Calculated properties

Formula & Case & Method & Effective coordination number of strontium & Average bond length l_av of Sr [Å] & Effective coordination number of oxygen & Average bond length l_av of O [Å] \\
\hline
(Sr, Nb) co-doped monoclinic Hf0.5Zr0.5O2 (P21/c) with 6.25% Sr and 12.5% Nb on the cation sites & zero pressure, one Hf13Zr13Nb4Sr2O64 SQS & r2SCAN+rVV10 & 6.8 & 2.378 & 3.3 & 2.123 \\